With HSE12, we obtain for a neutral Ru vacancy in Ca2MgRuO6 (C2/m) (40-atom cell) a net spin moment of the cell of 0.000 μB and a largest spin moment on one atom of 1.245 μB.
Calculations on Ge replacing In (next to 3 As and 1 Sb) in Al6AsIn2Sb7 (P3m1, no. 156) (1 out of 6) with r2SCAN meta-GGA (remark: doubtful) yield a net spin moment of the cell of 0.248 μB and a largest spin moment on one atom of 0.027 μB.
With r2SCAN+D3(BJ), we obtain for Al substituting for Se (site 2 of 2) in SeO2 (Pmc21) (1 in 8) a net spin moment of the cell of 1 μB and a largest spin moment on one atom of 0.492 μB.
Calculations on Cd replacing B in B2CaH16N4 (C2/m, no. 12) (1 out of 6) with SCAN yield a net spin moment of the cell of 1 μB and a largest spin moment on one atom of 0.195 μB.
Calculations on Sb replacing Pt in CaF6Pt (R-3, no. 148) (1 out of 4) with N12 yield a net spin moment of the cell of 1 μB and a largest spin moment on one atom of 0.284 μB.
Calculations on a neutral P vacancy (site 1 of 5) in AsB6P5 (Cm, no. 8) (supercell size: 24 atoms) with rev-vdW-DF2 yield a net spin moment of the cell of 0.999 μB and a largest spin moment on one atom of 0.299 μB.
With GGA-PBEsol, we obtain for P replacing S (site 2 of 2) in HKS (Pmc21, no. 26) (1 out of 8) a net spin moment of the cell of 1 μB.
With GGA-PBEsol, we obtain for Sc replacing Zr in Cs2O3Zr (Cmcm, no. 63) (1 out of 6) a net spin moment of the cell of 1 μB and a largest spin moment on one atom of 0.262 μB.